First-principles data

Crystal & System & Theory & Remark & Result \\
\hline
hydroxylated α-Al$_{2}$O$_{3}$(0001) surface with 15.3 bridging OH groups per nm² & band of the O-H stretch of hydrogen-bonded OH bonded to two Al (the lower in wavenumber of 2 such; one mode per cell) at the reacting site before the step O-SiMe3* + Al2Me6 → O-Al2Me5* + SiMe4 (earlier: SiMe3(NMe2) binds at O-H and loses NMe2 as HNMe2), 1.4 nm² cell & DFT-PBEsol & - & mean length of the stretching bonds 0.987 Å \\
SiH(NMe2)3 adsorbed on hydroxylated rutile SnO2(110), with 4.7 terminal OH and 4.7 bridging OH per nm² & coverage 0.78 per nm², reacted: its Si on 1 O, rearranged, and in the adsorbate 1 Si-H bond opened and 1 N-H bond formed & r2SCAN+rVV10 & not checked against measurements; electrons probably enter the slab's conduction band, so it's sensitive to the cell and method; depends on the slab's thickness; other products may be lower & reactive adsorption energy from the gas (negative if exothermic) -1.21 eV \\